Ho5PS4 (space group I4/m, #87) by Meep, on r2SCAN → wire-grid extinction ratio (ER) at λ = 365 nm 6.2 dB, transmission of the wire grid at 365 nm 76 %